First-principles data

the reaction Hf(HBr)(NH2)Br3* → Hf(NH2)Br3* + HBr* on Hf/N-terminated HfN(100); rev-vdW-DF2 (remark: freeing the products takes more than this barrier; a reactant or product has no intact minimum); dTS(Hf-Br), breaking bond 4.37 Å; abs(ν_imag) at the TS, rigid slab 11 cm^-1; net adsorbate charge at the transition state from Bader analysis -0.83 e; zero-point vibrational energy correction to the forward reaction barrier 0.00 eV